DFT results

P2Se2S (C2) / derived from perturbation theory for the dielectric response (r²SCAN) / birefringence in the layer plane: 0.336